Compound	System	Theory	Remark	Iridium 4f7/2 electron binding energy below the Fermi level after calibration against a single experimental peak [eV]	XPS chemical shift of Ir 4f7/2 from the substrate component [eV]	ΔBE_initial(Ir 4f7/2) vs. substrate peak [eV]	Final-state component of the Ir 4f7/2 CLS (referenced to the substrate line) [eV]
p(2×2)-O/Ir(111) (0.25 ML, fcc hollow)	surface Ir atom (bonded to 9 Ir, and to S of the adsorbate; 1.2 Å below the adsorbate-free surface's top heavy atom) beside intact adsorbed COS, areal coverage of 0.98 per square nanometer	r2SCAN ΔSCF on r2SCAN+rVV10 geometries	its lab check passed, but had no case like this; at best metastable, as a reacted form is lower	60.47	-0.34	-0.46	0.12